Formula	Space group	Theory	Calculated E_g,dir − E_g (G0W0, no excitonic effects) [eV]
cubic potassium magnesium trichloride	Pm-3m	G0W0@r²SCAN	0.46
orthorhombic zirconium nitride bromide	Pmmn	G0W0@r²SCAN	0.00